compound  space group  system  method  remark  result
B₅As₂P₃  R3m  -  GFN1-xTB (tight binding)  -  average volume per atom 12 A^3/atom
Mg₂TaIn  P4/mmm  -  r²SCAN+SOC  -  average volume per atom 19 A^3/atom
BaTiN₂  P4/nmm  -  PET-OMAD-S (machine-learned potential)  -  average volume per atom 16 A^3/atom
WZrGe₂  P6̄m2  -  PBEsol  -  bulk resistivity × MFP, basal plane 10.85 10⁻¹⁶ Ω m²; bulk resistivity × MFP, c direction 30.63 10⁻¹⁶ Ω m²; VRH Poisson's ratio 0.293; aggregate compressional wave velocity V_P 5.029 km/s; polycrystalline shear wave velocity 2.721 km/s; Debye temperature Θ_D from the average sound velocity 351.4 K
Ta2W3Ru2  R-3m  -  PET-MAD-S 1.6 (machine-learned potential)  -  lowest zone-center optical phonon frequency (negative if imaginary) 112.5 cm⁻¹
ScAlN₂  P4/mmm  under 6 GPa  sX-LDA  -  calculated VBM–CBM gap 1.5 eV
In₂GaN₃  P3̄m1  under biaxial strain of +1% in the (0001) plane  PET-OMat-S+D3(BJ) (machine-learned potential)  -  average volume per atom 12 A^3/atom
Ti2Ru  Cmcm  -  r2SCAN  -  density of electronic states g(E) within roughly 0.2 eV on either side of the Fermi level 0.725 states/eV per atom; orientationally averaged ρλ figure of merit 12.18 10⁻¹⁶ Ω m²; ΔE relative to P4/mmm -28.92 meV atom⁻¹
Hf₈CN  Fm3̄m  -  OFR2  -  density of electronic states g(E) within roughly 0.2 eV on either side of the Fermi level 1.069 states/eV per atom
BaPdIn  P6̄m2  -  HSE06  -  calculated VBM–CBM gap 0.0 eV
CsIrTe₂  P6₃/mmc  -  SOGGA11  doubtful  ε_∞ (isotropic average) 12.03; static refractive index n(0) averaged over directions 3.469
B2PSb  P-4m2  -  HSE06  -  calculated minimum direct energy gap 1.294 eV